PBEsol+U+V run on TiCrBr₆ in P3̄1c, element: Cr finished: mean linear-response U = 5.67 eV, mean linear-response V (metal–ligand) = 0.24 eV, d-orbital contribution to the valence band maximum from PBEsol+U+V = 9 %
r2SCAN run on Al₅Mn₃ in P4/mmm finished: theoretical band gap E_g = 0.0 eV
PBEsol+DMFT at 600 K with a fixed double counting, paramagnetic run on NbZr₃C₄ in R3̄m finished: charge gap of the paramagnetic DMFT solution = 0.0 eV, m*/m_band (DMFT) = 1.03, DMFT Sommerfeld coefficient C_el/T per formula unit = 5.4 mJ/(mol K²), maximum DMFT instantaneous local moment √⟨m_z²⟩ = 1.65 μ_B, largest long-lived local moment along one axis in paramagnetic DMFT = 0.06 μ_B
r2SCAN run on rhombohedral ScCuO₂ finished: magnetic moment per atom = 0.0 μB/atom
r2SCAN run on Na₃AsS₄ in I4̄3m, (1 1 0) surface finished: surface energy σ = 0.3 J m-2
HSE06 run on CuMn₂Ti₃P₆O₂₄ in P1 finished: Young's modulus calculated with HSE06 = 76 GPa, G-modulus = 26.9 GPa, B (HSE06) = 130 GPa
r2SCAN run on Rh₆FeB₃ in Cmc2₁, (0 0 1) surface finished: surface energy σ = 2.1 J m-2
r2SCAN run on MnNi3 in I4/mmm, (001) surface finished: surface energy σ = 2.3 J m-2
HSE06 run on CaSrP₂ in P6̄2m finished: theoretical direct band gap = 1.83 eV
PBEsol+DMFT at 600 K with a fixed double counting run on B27 FeB finished: magnetic-ion contribution to the states at the poorer edge of the DMFT gap (0 if there is no gap or a wide band sets it) = 0.00 %, mean long-time local moment on iron in dynamical mean-field theory = 0.94 μ_B
HSE06 run on Al₄CdSb₄S in I4̄ finished: theoretical direct band gap = 1.71 eV
r2SCAN run on Zr4MnCu in P4/mcc finished: G-modulus = 11 GPa, Young's modulus E = 31 GPa